* Sn2O3 (R-3, rhombohedral): the Bethe-Salpeter equation (on r2SCAN's bands) Eb^BSE (lowest singlet exciton) 0.318 eV, polarization-maximized oscillator strength of the lowest bright excitonic transition 2.5 per nm³, total oscillator strength of the first bright excitonic transition 0.83 per nm³, energy of the first non-dark singlet exciton relative to the lowest singlet 0.000 meV, energy of the first bright exciton relative to the lowest singlet exciton 0.000 meV
* RhIrSe3 (R-3, rhombohedral): HSE06 computed band gap Eg 0.7 eV
* Na3Ag2AuS3 (Cmcm, orthorhombic): r2SCANh volume per atom 28 Å³/atom
* B2AsP (P-42c, tetragonal): HSE06 computed band gap Eg 1.8 eV
* Cd2TeO5 (C2/c, monoclinic): r2SCAN shear modulus 37 GPa, tensile modulus 101 GPa
* ThOs4As10P2 (C2/m, monoclinic): PBEsol bulk modulus 156 GPa
* PbTiO3 (R3m, rhombohedral): HSE06 computed minimum direct band gap 3.65 eV, computed Eg^SOC 3.52 eV, crystal density 8.06 g/cc, energy above the lowest-energy combination of other phases 26 meV/atom [experiment: PbTiO3 (P4mm): density 7.78 g/cm³ (ceramic)]
* AgSbS2 (R-3, rhombohedral): r2SCAN+rVV10 crystal density 5.37 g/cc, energy above the lowest-energy combination of other phases 19 meV/atom, energy of cohesion 3.27 eV atom⁻¹ [experiment: AgSbS2 (miargyrite, C2/c): density 5.19 g/cm³]